According to optB86b-vdW, a neutral Va_Pb center in hunchunite (Au₂Pb) (24-atom cell, Pb-rich growth conditions) (remark: doubtful) has a formation energy of 1.08 eV. According to PBEsol, a neutral Va_Si center (site 1 of 5) in trigonal CSi₅ (P3m1) (24-atom cell, Si-rich growth conditions) has a formation energy of 1.89 eV. According to r2SCAN, a neutral Va_C center (site 1 of 8) in trigonal C₈NbSi₄Ta₃ (P3m1) (48-atom supercell, elemental reference states) (remark: doubtful: it includes the strain energy of another functional's geometry) has a formation energy of 1.61 eV. At the PBE+D3(BJ) level, a neutral Va_Mo center in hexagonal MoSe₄Ta (P6̄m2) (24-atom supercell, elemental reference states) shows a formation energy of 5.06 eV. According to SevenNet-l3i5 (machine-learned potential), a neutral Sn_In center (next to 10 In and 2 Sn) in rhombohedral In₅Sn (R32) (in-plane strain: +2% biaxial, plane: (0001), cell size: 24 atoms, μ_Sn at the Sn-rich limit) has a formation energy of 0.01 eV. At the PET-OMat-S (machine-learned potential) level, a neutral Va_B center in hexagonal rhodium monoboride (P6₃/mmc) (32-atom cell, B-rich growth conditions) shows a formation energy of 0.91 eV. At the PET-OMAD-S (machine-learned potential) level, a neutral W_Ta center (next to 4 Mo, 6 Ta and 4 W) in orthorhombic Mo₂Ta₃W (Amm2) (24-atom supercell, elemental reference states) shows a formation energy of 0.08 eV. At the PET-OMat-S (machine-learned potential) level, a neutral Va_Cl center (5-fold site) in orthorhombic Cl₄MnNa₂ (Pbam) (28-atom supercell, elemental reference states) shows a formation energy of 3.64 eV. At the PBE level, a neutral Nᵢ center in C15b Cu₅Zr (24-atom cell, Zr-rich growth conditions) (remark: doubtful: it includes the strain energy of another functional's geometry) shows a formation energy of 0.95 eV. At the LDA level, a neutral Liᵢ center in monoclinic PtSe₈Sn₃ (P2/m) (24-atom supercell, elemental reference states) (remark: doubtful: it includes the strain energy of another functional's geometry) shows a formation energy of -1.66 eV. According to r2SCAN, a neutral Al vacancy (next to 3 As and 1 P) in Al2PAs (P3m1) (36-atom cell, from the pure elements) (remark: doubtful: it includes the strain energy of another functional's geometry) has a formation energy of 4.78 eV. At the PBE level, a neutral Va_Cr center in hexagonal chromium disilicide (27-atom cell, Cr-rich growth conditions) shows a formation energy of 2.72 eV.